Formula & Space group & System & Functional & Volume [Å³/atom] \\
\hline
Ni5PdIn9 & #157 & - & DFT (r2SCAN) & 18.0 \\
CaWMnP2 & #119 & -1% uniaxial strain parallel to [100] & PET-OMat-S (machine-learned potential) & 17.6 \\